First-principles data

According to RPBE, off-center N on Si's site in CaSi2 [R-3m] (the 6c Si site whose nearest neighbor is Si at 2.43 Å) (remark: not checked against measurements; a host atom left its site as it relaxed) has a formation energy above that of the most favorable N site, at the Ca-rich extreme where the formation energy of a native defect falls to zero of 1.68 eV, a formation energy above that of the most favorable N site, at the Si-rich extreme where the formation energy of a native defect falls to zero of 2.80 eV and an E_f − E_f,min for N sites at mid-range chemical potentials of 2.24 eV. According to r²SCAN, an O atom (bonded to 2 In and 1 Ga; 3.81 Å from the defect) at interstitial H (charge -1; as a hydroxyl; nearest metals Ga at 2.4 Å, In at 2.6 Å, In at 2.6 Å, Ga at 2.8 Å and In at 2.9 Å) in amorphous ternary oxide containing indium and gallium in a mole ratio of 2 to 1 (remark: not checked against measurements; a learned potential made the glass; metals trap two of the electrons, and in HSE06 such forms are almost never as stable as charge +1; without the cell's charged background, about 0.2 eV higher per unit of positive charge; with the core hole its sign may differ) has an initial-state O 1s core-level binding energy shift relative to the O average in the defect-free film of -0.06 eV and an O 1s BE shift (initial state only, same atom, defective minus pristine) of 0.04 eV. At the rev-vdW-DF2 with HSE06 band edges level, Zn on Si's site in 3C-SiC [F-43m] (with the pure elements as reservoirs) (remark: not checked against measurements) shows a defect formation energy at mid-gap of 4.47 eV and a q minimizing the formation energy E_f(q) at EF = Eg/2 above the VBM of -1 e. At the scalar-relativistic r2SCAN level, an isolated neutral Tc–Ba atom pair (collision: head-on, energy: CM frame, electronic state: lowest found) (remark: not checked against measurements; r2SCAN's free Tc atom has a configuration that isn't the lowest in CCSD(T)) shows a minimum approach distance at an energy of 1 eV of 1.918 angstrom, a minimum approach distance at an energy of 3 eV of 1.831 angstrom, a minimum approach distance at an energy of 10 eV of 1.670 angstrom, a minimum approach distance at an energy of 30 eV of 1.474 angstrom and a minimum approach distance at an energy of 100 eV of 1.218 angstrom. At the r2SCAN with HSE06 band edges + a polaron self-interaction correction level, P at an interstitial site (P_i) in cubic AlAs (remark: a lower state may be missing; may be too deep; a charge may not be stable) shows a (0/1-) acceptor level above the valence band of 1.11 eV and a (0/1-) acceptor level below the conduction band of 0.98 eV. According to rev-vdW-DF2//r2SCAN+rVV10, the reaction Cl* + H* → HCl(g) (recombinative desorption) at two bonded surface atoms (Si-Cl and Si-H) on H-terminated Si(110) except at the reaction site (A = 1.25 nm² per surface cell) (remark: not checked against measurements) has a ΔE to the non-interacting products (reaction energy) of 2.85 eV, a ΔEr to the adsorbed product state, prior to desorption of 2.57 eV and a product desorption energy of 0.28 eV. According to r²SCAN, an O atom (bonded to 3 In and 1 Ga; to 2 In and 1 Ga without the defect; 2.63 Å from the defect) at an O vacancy holding one H (charge -1; as H on metal; the missing O was bonded to 2 In and 1 Ga; nearest metals Ga at 1.8 Å, In at 2.2 Å, In at 2.5 Å, Ga at 3.2 Å and In at 3.5 Å) in low-density amorphous InGaZnO4 (5.24 g/cm³) (remark: not checked against measurements; a learned potential made the glass; metals trap two of the electrons, and in HSE06 such forms are almost never as stable as charge +1; includes a lasting rearrangement of the glass; without the cell's charged background, about 0.2 eV higher per unit of positive charge; with the core hole its sign may differ) has an initial-state O 1s core-level binding energy shift relative to the O average in the defect-free film of 0.15 eV and an O 1s BE shift (initial state only, same atom, defective minus pristine) of 0.38 eV. At the r2SCAN+rVV10 level, antipolar Pbca HfO2 co-doped with 3.12% La on the cation sublattice and 1.56% F on the anion sublattice (0 GPa, Hf31LaO63F quasirandom supercell, single configuration) shows an effective coordination number of lanthanum of 6.8, an average first-shell bond length of La of 2.358 angstrom, an effective coordination number of hafnium of 6.8, an average first-shell bond length of Hf of 2.136 angstrom, an effective coordination number of oxygen of 3.4 and an average first-shell bond length of O of 2.136 angstrom. According to GGA-PBEsol, P on Al's site in alpha-Al2O3 [R-3c] (neutral) has a P self-force constant along the softest principal axis of 18.6 eV/Å², an intermediate principal on-site spring constant k_mid of phosphorus of 18.6 eV/Å² and an on-site spring constant k_max of phosphorus in the direction of greatest stiffness of 20.3 eV/Å². At the RPBE on r2SCAN geometries level, a recoiling O atom in MgO [Fm-3m] (bonded to 6 Mg, 184-atom cell at 0 K, kicked along [0.59 -0.85 -1], 46° from pointing at a bonded neighbour, on a line that passes 0.8 Å from the Mg atom 3.5 Å ahead, one trajectory after a recoil of 35.7 eV) (remark: not checked against measurements) shows a stored defect energy after relaxation of 9.80 eV. According to r2SCAN+rVV10, the etch step (*O)3SiF + SF4(g) → (*O)2SiF2 + *OSF3 (SF4 breaking the Si-O back bond) on amorphous SiO2 with a surface OH density of 4.1 nm⁻² (cleavage of the 1.60 Å bond of the Si initially coordinated by F at 1.58 Å and O at 1.60, 1.61 and 1.63 Å, cell area 1.45 nm²) (remark: one patch of a glass that a learned potential made; one site of one small amorphous model; the reference surface relaxed to a lower form; the surface is metastable, as it has a lower form) has a pre-reaction highest occupied energy level of the slab with respect to vacuum of -8.31 eV, a pre-reaction lowest unoccupied energy level of the slab with respect to vacuum of -2.09 eV and a dipole change Δμ per cell along the outward surface normal (adsorbed-product state minus starting surface) of 0.36 e Å. According to rev-vdW-DF2, IrCl2 adsorbed on Si-terminated IrSi(011) (axes b < a < c) (remark: this method missed its lab check) has an E_form (ref. Ir(s), HCl(g), H2(g)) of -1.04 eV. According to r²SCAN, substitutional Pd on the Al site (Pd_Al) in cubic Ni-Al compound NiAl [Pm-3m] (remark: not checked against measurements) has a solution energy of Pd relative to bulk Pd and bulk Al of 1.01 eV. At the transition-state theory on r2SCAN+rVV10 level, the reaction C3H9Si* + H2O → C3H10OSi + H* at a full inhibitor layer of hexamethyldisilazane (bound by SiMe3(NHSiMe3) + H* → SiC3H9* + SiC3H11N; 2.5 per nm²) on amorphous HfO2 with 6.7 OH/nm² (1.19 nm² supercell, gas pressure 10 Pa) (remark: this method missed its lab check on layers' densities and losses; one patch of a glass that a learned potential made; with estimated vibrations) shows a log10 of the site-normalized net reaction rate in s⁻¹ at 150 °C, with competing channels neglected of -13.1, a log10 of the site-normalized net reaction rate in s⁻¹ at 250 °C, with competing channels neglected of -10.5, a log10 of the site-normalized net reaction rate in s⁻¹ at 350 °C, with competing channels neglected of -8.8 and a log10 of the site-normalized net reaction rate in s⁻¹ at 450 °C, with competing channels neglected of -7.5. At the r2SCAN-D4//ωB97X-D3(BJ) level, the gas-phase dissociative electron attachment e⁻ + MoH(CO)4 → Mo(CO)4 + H⁻ (remark: not checked against measurements) shows a thermodynamic threshold (T = 0 K) of 0.98 eV. According to B2GP-PLYP-D3(BJ)//ωB97X-D3(BJ), the reaction IF4(g) + e⁻ → IF3⁻(g) + F(g) (remark: not checked against measurements) has a thermodynamic threshold (T = 0 K) of -0.87 eV. At the r2SCAN+rVV10 level, tetrakis(dimethylamido)titanium adsorbed on a full inhibitor layer of acetic acid (bound by AcOH → C2H3O2* + ½ H2; 7.6 per nm²) on bare Ru(0001) (1.57 nm² cell) (remark: not checked against measurements) shows a molecular adsorption energy (negative if bound) of -0.56 eV. According to detailed balance with unit sticking on rev-vdW-DF2, CH2NH/Mo(321) (remark: this method missed its lab check on binding energies) has a log10 k_des (s⁻¹) at 200 °C of -10.7, a log10 k_des (s⁻¹) at 300 °C of -5.7 and a log10 k_des (s⁻¹) at 400 °C of -2.3. At the RPBE//rev-vdW-DF2 level, the reaction Rh(cod)(Cp)* + O* → Rh(cod)* + cyclo[CH(O)CHCHCHCH]* on Rh(111) (cod: 1,5-cyclooctadiene) (remark: this method puts whole depositions too far uphill) shows a reaction energy for separately adsorbed reactants and products of -0.49 eV. According to HSE06 on r2SCAN geometries, a Zn atom (bonded to 4 O; 3.38 Å from the defect) at interstitial H (charge -1; as a hydroxyl; nearest metals Zn at 2.4 Å, Ga at 2.5 Å, Zn at 3.0 Å, In at 3.2 Å and Ga at 3.3 Å) in amorphous mixed oxide of indium, gallium and zinc in the atomic proportions 4:2:3 (remark: such values missed their lab check; a learned potential made the glass; it may ionize in a larger cell; metals trap two of the electrons, and in HSE06 such forms are almost never as stable as charge +1; includes a lasting rearrangement of the glass) has a ⁶⁷Zn quadrupole coupling constant (C_Q) of 15.6 MHz. At the r2SCAN-D4//ωB97X-D3(BJ) level, the gas-phase dissociative electron attachment e⁻ + PO(OMe)2 → PO(OMe)⁻ + OCH3 (remark: not checked against measurements) shows a thermodynamic threshold (T = 0 K) of 1.53 eV. According to r2SCAN+rVV10, one NO molecule in organosilicate glass (SiCOH) with two methyl groups to three Si (modelled as Si27C18O45H54) (at one cell's bottleneck, centred 1.68 Å from the nearest atom of the undisturbed glass, closest contact N to H 2.51 Å) (remark: not checked against measurements; the glass is a bond-switching model; the search can miss sites where the gas takes an electron or reacts; one of the path's saddles is unconfirmed, so the barrier may be too low; the top is approximate, as no saddle converged) has an activation energy for permeation, from the gas phase to the top of the easiest path through the glass of -0.03 eV, an energy barrier for diffusion along the easiest path through the glass (highest point minus lowest-energy site) of 0.30 eV and a ZPE correction to the activation energy of permeation of 0.02 eV. According to dielectric-dependent range-separated hybrid r2SCAN, substitutional B on the S site in freestanding 1T-HfS2 monolayer (remark: a shallow level, mostly set by the cell's size; depends on the cell's size; such values missed their lab check) has a (1+/0) donor level above the valence band of 2.33 eV, a (1+/0) donor level below the conduction band of 0.73 eV and a (+1/0) charge transition level relative to the vacuum level of -5.17 eV. At the ωB97M-V//r2SCAN+rVV10 with a CCSD(T) cluster correction level, the reaction N-H* + SiH(NMe2)3 → N-SiH(NMe2)2* + HNMe2 (first ligand exchange) on β-Si3N4(0001) with 6.0 NH2 and 6.0 NH per nm² (1.50 nm² cell) (remark: r2SCAN+rVV10 missed its lab check on barriers) shows a surface reaction barrier from the adsorbed reactant, E_act of 1.57 eV, an apparent barrier referenced to separated reactants of 0.90 eV, a reverse activation barrier measured from the adsorbed final state of 1.86 eV and an Ea,overall incl. desorption (largest energy increase from any state to a later one) of 1.57 eV. At the r2SCAN+rVV10//rev-vdW-DF2 level, the splitting of SiH2CH3* into CH3* and SiH2* on the C54-TiSi2(111) surface with silicon as the outermost layer (remark: the same calculation in rev-vdW-DF2 missed its lab check) shows an Ea from the adsorbed reactant of 0.92 eV. According to RPBE//rev-vdW-DF2, BH/Ir(111) (remark: the same calculation in rev-vdW-DF2 missed its lab check) has a formation energy referenced to gas-phase BH3 and H2 of -1.87 eV. At the TASK on r2SCAN geometries level, ZnO:Se (P63mc, [Se] = 2.6×10²¹ cm⁻³, 6.25% of O sites) (without spin-orbit coupling, periodic arrangement of neutral dopant atoms, undoped bulk r2SCAN cell dimensions) (remark: not checked against measurements; the valence band edge is ill-defined) shows a calculated mean energy of the second-lowest impurity band in the gap (above the valence band edge) of 0.32 eV, a calculated bottom of the second-lowest impurity band in the gap (above the valence band edge) of -0.070 eV, a calculated top of the second-lowest impurity band in the gap (above the valence band edge) of 0.64 eV, a filling of the second-lowest impurity band in the gap of 100 %, a share on Se of the second-lowest impurity band in the gap of 30 % and a share on Se's neighbors of the second-lowest impurity band in the gap of 26 %. According to GGA-PBEsol, the vacancy–Ca complex (V_Zn–Ca_Zn) in zincite (ZnO) (in the lowest-energy configuration along its migration path) (remark: a rival form or path lies close; not checked against measurements) has a relaxation volume ΔV_rel of the -2 charge state, Fermi energy at the valence band edge of 5.4 Å^3 and a relaxation volume in charge state -2 with the Fermi level at the conduction band minimum of 2.3 Å^3. At the GGA-PBEsol level, polar Pca2₁ ZrO2 containing Gd on 6.25% of cation sites together with compensating O-site vacancies on 1.56% of O sites (biaxially strained (-2%) (111) film, single Zr30Gd2O63 SQS, coherent polarization reversal, O-crossing path through Pbcm (cation planes traversed)) (remark: the same calculation in r2SCAN+rVV10 missed its lab check; the polar phase is strongly distorted; real films switch at far lower fields) shows an intrinsic coercive field from the maximum slope of the switching path, forward of 13.5 MV/cm and an intrinsic switching field from the maximum slope of the energy path, backward of 13.3 MV/cm. According to harmonic transition-state theory on optB88-vdW//rev-vdW-DF2, CH3N(C)CH2C(CH2)O* → CH3N(C)CH2C(CH)O* + H* on Ni(111) (remark: the same calculation in rev-vdW-DF2 missed its lab check on barriers) has a base-10 logarithm of the forward reaction rate constant in s⁻¹ at 200 °C of 7.2, a base-10 logarithm of the forward reaction rate constant in s⁻¹ at 300 °C of 8.2, a base-10 logarithm of the forward reaction rate constant in s⁻¹ at 400 °C of 9.0 and a log10 of the reverse rate constant in s⁻¹ at 300 °C, per site at unit coverages of 8.3. According to ωB97X-D3(BJ), gaseous TiCp2Cl2⁻ (doublet, anion of: dichlorobis(cyclopentadienyl)titanium) has a length of the shortest bond between central Ti and ligand C of 2.376 angstrom, a longest Ti–C distance from the central atom to a ligand of 2.431 angstrom, a central atom–ligand distance d(Ti–Cl) of 2.464 angstrom, a ∠Cl–Ti–Cl of 89 degrees, an angle at Ti between Cl and the center of the Cp ring of 107 degrees and a ∠Cp–Ti–Cp of 132 degrees. According to r2SCAN+rVV10, XeF2 adsorbed on fluorinated monoclinic ZrO2(-111), with 18.0 F per nm² (coverage 0.75 per nm², intact) (remark: not checked against measurements; the surface is metastable, as it has a lower form; a bond of the surface opens) has an adsorption energy (negative if bound) of -0.94 eV.